DFT results

According to rVV10, AlGaO2Cl2 (Pmm2) has a cell volume per atom of 15.8 A^3/atom. According to DFT (r2SCAN), Y4HfZrZn6 (C2/m) has a cell volume per atom of 20.9 A^3/atom. According to PET-OMat-S (machine-learned potential), MnCr2Se4 (P-1) (-2% (001) biaxial strain) (remark: doubtful) has a cell volume per atom of 20.0 A^3/atom. According to HISS+SOC, RbAu2PSe4 (I222) has a cell volume per atom of 30.1 A^3/atom. At the vdW-DF3-opt1 level, GaAlNP (P-4m2) shows a cell volume per atom of 15.2 A^3/atom. According to r2SCAN+D3(BJ), NbSiSe (P4/nmm) has a cell volume per atom of 18.2 A^3/atom. According to DFT-PBEsol, Ra2Cu4AsP3 (Amm2) has a cell volume per atom of 19.8 A^3/atom. According to DFT-PBEsol, Au2CrO2 (P-3m1) (+0.5% (0001) biaxial strain) has a cell volume per atom of 12.9 A^3/atom. At the DFT-PBEsol level, Ba2SrTiSn2O9 (P-3m1) shows a cell volume per atom of 13.3 A^3/atom. At the DFT (LDA) level, Sb4Se4Br3Cl (Cm) shows a cell volume per atom of 27.8 A^3/atom. According to DFT (LDA), Zn2Ge2P2SbAs (P1) (+1.6% (001) biaxial strain) has a cell volume per atom of 22.3 A^3/atom. According to DFT (r2SCAN), Cs2KOCl (P4/mmm) has a cell volume per atom of 34.5 A^3/atom.